* trigonal ordered Ba0.5Sr0.5CuAs in P-3m1, at the lattice parameters of BaSrPt2As2: DFT (PBEsol) calculated band gap 0.00 eV